Simulation summary

Mo3S3Se2Te [P3m1], +1.6% uniaxial deformation along [1-100], cell otherwise fixed
functional: GFN1-xTB (tight binding)
remark: doubtful: it relaxed to a cell whose proportions differ from the given one's by over 8%; without LO-TO splitting
top zone-centre optical mode: 377 cm⁻¹

SrTe [P63/mmc], at 1.5 GPa
functional: PET-MAD-S 1.6 (machine-learned potential)
remark: without LO-TO splitting
top zone-centre optical mode: 172 cm⁻¹

rhombohedral perovskite AlLaO3, (10-10) plane strained biaxially by +0.8%
functional: PBEsol
remark: without LO-TO splitting
top zone-centre optical mode: 744 cm⁻¹

O6Os2Sr [P-31m]
functional: SevenNet-l3i5 (machine-learned potential)
remark: without LO-TO splitting
top zone-centre optical mode: 630 cm⁻¹

BiNaSeTe [R3m]
functional: vdW-DF-C09
remark: without LO-TO splitting
top zone-centre optical mode: 165 cm⁻¹

Be2PSb3Si2 [C2]
functional: PBEsol0+SOC
remark: without LO-TO splitting
top zone-centre optical mode: 580 cm⁻¹

Cu2GaBiO6 [R3]
functional: PBEsol
remark: without LO-TO splitting
top zone-centre optical mode: 514 cm⁻¹

Ge2Ta2WZr [I4mm]
functional: PBEsol
remark: without LO-TO splitting
top zone-centre optical mode: 281 cm⁻¹

Cl2INa [C2/c], (001) plane strained biaxially by +1%
functional: HSE06
remark: without LO-TO splitting
top zone-centre optical mode: 271 cm⁻¹

LaTlSe2 [P63/mmc]
functional: PBEsol
remark: without LO-TO splitting
top zone-centre optical mode: 185 cm⁻¹

BaCaBiF [P4/nmm]
functional: PET-MAD-S 1.6 (machine-learned potential)
remark: without LO-TO splitting
top zone-centre optical mode: 225 cm⁻¹

RbLiMoO4 [I-4]
functional: PBEsol
remark: without LO-TO splitting
top zone-centre optical mode: 916 cm⁻¹